- Al2AsGa2P3 [Pm], v_As⁰ (next to 4 Ga), 32-atom cell, from the pure elements: PBEsol+D3(BJ) (remark: doubtful: it includes the strain energy of another functional's geometry) formation enthalpy 3.12 eV
- tr6-calcium disilicide(11-20) surface, 9.7 Å film: PBE E_surf 0.91 J m-2
- o-hafnium oxide(100) surface [Pca2_1], 10.4 Å film: PW91 (remark: doubtful: the cells may differ in a second way, such as a distortion that only some of them made, so their differences needn't come from the stated change) electron affinity 3.06 eV [expt.: HfO2 (phase not stated): electron affinity = 2.7 eV]
- HfPtSSe3 [Cm], 2D sheet, 4 layers: PBE+D3(BJ) energy of cleavage 0.51 J m-2
- HfN2Zr(100) surface [Pmmn], 9.4 Å film: PBEsol WF 3.85 eV
- iridium oxide (IrO2) [P4_2/mnm], (001)-oriented surface, 7.9 Å film: PBEsol WF 4.99 eV
- AlN2Sc(010) surface [Pna2_1], 10.3 Å film: r²SCAN electron affinity 1.72 eV
- baddeleyite (zirconia), (010)-oriented surface, 10.4 Å film: PBE (remark: doubtful: the cell's symmetry or starting geometry may have kept it from a lower structure) ionisation energy 3.55 eV
- Ga2GeTe4, 2D sheet: PBEsol electronic DOS in a window of about ±0.4 eV centered on the Fermi energy 0.289 states/eV per atom
- C5NbTa2W3 [P1]: vdW-DF-cx electronic DOS in a window of about ±0.4 eV centered on the Fermi energy 0.390 states/eV per atom
- AlO6Sc3 [R3]: PW91 mean atomic volume 11.0 Å³/atom
- CuIn2(010) surface [C2/m], 3.5 Å film: LDA (remark: doubtful) electronic DOS in a window of about ±0.2 eV centered on the Fermi energy 0.520 states/eV per atom
- Mo3NaSe3 [P6_3/m], K_Na, 1 in 4: PBE lattice constant a 8.972 Å, unit-cell edge length c 4.513 Å, mean distance between the dopant and its 12 nearest neighbours 3.518 Å, volume change per atom 2.979 %
- Nb3O8Ta(010) surface [Cmmm], 10.5 Å film: LDA calculated band gap 0.00 eV
- GeO7SiY2 [Cm], Ge_Si⁰, 55-atom cell, from the pure elements: SevenNet-0 (machine-learned potential) formation enthalpy 3.40 eV
- Al4AsSb3 [P-43m]: r²SCAN mean atomic volume 27.8 Å³/atom
- B1 zirconium nitride(001) surface, 4.6 Å film: optB88-vdW WF 3.06 eV [expt.: ZrN (Fm-3m): work function = 3.9 eV]
- MgCdZn4O6 [P3m1], neutral O vacancy (site 1 of 6), 36-atom cell: HSE06@PBE calculated largest spacing between adjacent energy levels near the Fermi level 2.167 eV, calculated gap between the highest occupied and lowest unoccupied levels 2.167 eV
- AlIn2N6Sc3 [Cm]: PBEsol ρ 4.819 g cm⁻³, mean NN distance 2.035 Å, lattice constant a 11.88 Å, cell parameter along the b axis 3.503 Å, unit-cell edge length c 7.969 Å, conventional unit-cell parameter β 98.67 degrees
- Ge4Hf3Pt4Zr [P-43m]: PBE (remark: doubtful: it includes the strain energy of another functional's geometry) formation enthalpy -0.94 eV atom⁻¹
- SnCoO2 [R-3m], Sb substituting for Sn, 1 in 7: PBE (remark: doubtful: it includes the strain energy of another functional's geometry) substitution energy 0.63 eV
- Ni2Si [Fm-3m], (110) surface, 13.2 Å film: MACE-MPA-0 (machine-learned potential) E_surf 1.59 J m-2
- GeO8Si2Sn [P3]: r²SCAN formation enthalpy -2.30 eV atom⁻¹
- Ga2AlPSb2 [P3m1]: PET-OMAD-S (machine-learned potential) compression modulus 56 GPa